monoclinic HfO2 (space group P21/c), Na-on-Hf substitution, total magnetization (μB): 3 for q = +2, 2 for q = +1
functional: r²SCAN
remark: the spin is unsure; the same atoms are lower as another defect; one charge would lose its carrier to a band; such values missed their lab check
energy of the effective phonon mode at charge +2, 1D configuration coordinate for the +2/+1 transition: 21 meV
lattice relaxation energy in charge state +1, starting from the relaxed structure of charge state +2: 0.93 eV
Huang–Rhys factor S for relaxation in charge state +1 from the geometry of charge state +2: 25
energy of the effective phonon mode at charge +1, 1D configuration coordinate for the +2/+1 transition: 30 meV
full width at half maximum of the emission band at 0 K for electron capture at charge +2: 0.42 eV

amorphous 1:4:1 indium-gallium-zinc oxide, O atom (bonded to 1 In and 2 Ga; 2.41 Å from the defect) at interstitial H (charge +1; as a hydroxyl; nearest metals Ga at 2.5 Å, In at 2.7 Å, Ga at 2.8 Å, In at 3.1 Å and Ga at 3.2 Å)
functional: LAK on r2SCAN geometries
remark: such values missed their lab check; a learned potential made the glass
C_Q (e²qQ/h) of ¹⁷O: 3.67 MHz